Calculated properties

crystal & space group & theory & result \\
\hline
TiCo$_{4}$Pt & F$\bar{4}$3m, cubic & MACE-MPA-0 (machine-learned potential) & bulk modulus 205 GPa \\
Hf$_{5}$S$_{2}$Se$_{4}$Te$_{4}$ & P3m1, trigonal & rev-vdW-DF2 & volume 26.2 Å³/atom \\